{"compound": "WO3", "space_group": "No. 14", "system": "P interstitial", "method": "r2SCAN", "nearest-neighbour P–O distance, charge state +5 [Å]": 1.51, "nearest-neighbour P–O distance, charge state +3 [Å]": 1.65}
{"compound": "anatase TiO2", "space_group": "No. 141", "system": "O-site P", "method": "HSE06", "remark": "this charge state isn't settled", "nearest-neighbour P–O distance, charge state +7 [Å]": 1.58, "Δr(P) from the lattice site, q = +7 [Å]": 1.87, "nearest-neighbour P–O distance, charge state +5 [Å]": 1.56, "Δr(P) from the lattice site, q = +5 [Å]": 1.44, "nearest-neighbour P–Ti distance, charge state -1 [Å]": 2.26, "Δr(P) from the lattice site, q = -1 [Å]": 0.76}